First-principles data

When AcNi (P63/mmc) is calculated with isotropic Eliashberg theory in PBEsol, the superconducting temperature by isotropic Eliashberg theory is 0.5 K.

When ErBeSi (P63/mmc) is calculated with PBEsol, the mean linear thermal expansion at 300 K in the full quasi-harmonic approximation by PBEsol is 9.0 10⁻⁶/K.

We ran r2SCAN on AlAsO4 (I41md) and found that its mean electron effective mass is 0.36 m_e.

When BaH2 (P4/nmm) is calculated with HSE06, the calculated band gap is 3.5 eV.

We ran r²SCAN+rVV10 on HgAl2Te4 (P-42m) and found that its volume is 32 Å³/atom.

When MgAlGe (P4/nmm) is calculated with r2SCAN, the share of sunlight that a flat surface absorbs is 33 %, the plasmonic quality −ε1/ε2 at 633 nm is 0.29 and the reflectance at 633 nm is 53 %.

When GeICl (Pnma) is calculated with r²SCAN+rVV10, the net magnetic moment is 0.0 μB/atom.

When Ba2NHI2 (P21/c) is calculated with r²SCAN+rVV10, the formation energy is -1.5 eV/atom.

When KBaSb (P63/mmc) is calculated with r²SCAN+rVV10, the formation energy is -1.0 eV/atom.

We ran r2SCAN on Sc2V3Si4 (P41212) and found that its volume is 15 Å³/atom.

We ran mBJ on Cd5Te4I2 (P-4m2) and found that its calculated excess of the least direct gap over the band gap in mBJ is 0.00 eV.

We ran HSE06 on Cd2Ti3O8 (C2/m) and found that its calculated least direct gap is 4.24 eV.